DFT results

Compound  Symmetry  Case  Theory  Quadrupole splitting (Au) [mm/s]
CaLaAgAu  F-43m, #216  197Au Mössbauer parameters  r2SCAN  0.00
AuRh2S4  Fd-3m, #227  197Au Mössbauer parameters  r2SCAN  0.00